Computed values

We ran r²SCAN+rVV10 on a freestanding (101)-oriented tetragonal Hf₀.₅Zr₀.₅O₂ (P42/nmc) thin film with a thickness of 5 cation layers (indexed with a = 3.6 Å, b = 3.6 Å, c = 5.2 Å, alternating Hf/Zr layers, no adsorbates) (remark: not checked against measurements) and found that its cation-plane spacing d(1–2), numbered from the outermost plane, mean of top and bottom is 2.891 Å and its cation-plane spacing d(2–3), numbered from the outermost plane, mean of top and bottom is 2.937 Å.

When an unsupported (001) nanosheet comprising 3 cationic layers of orthorhombic Pca21-ZrO₂ (bulk polarization along c, pristine surfaces, named by the polarization of the unrelaxed slab) is calculated with r²SCAN+rVV10 (remark: not checked against measurements; the film left that phase as it relaxed, and what it became depends on the search), the interlayer spacing between cation layers 1 and 2 (numbered from the positively polarized surface) is 2.733 Å and the interlayer spacing between cation layers 2 and 3 (numbered from the positively polarized surface) is 2.730 Å.

We ran r²SCAN+rVV10 on an unsupported (001) nanosheet comprising 2 cationic layers of orthorhombic Pca21-HfO₂ (polar axis along c, F⁻ added to the positive face and F substituted for O on the negative face, 1 of each per 26 Å² cell, face polarity as cut) (remark: not checked against measurements; the film left that phase as it relaxed, and what it became depends on the search) and found that its interlayer spacing between cation layers 1 and 2 (numbered from the positively polarized surface) is 2.236 Å.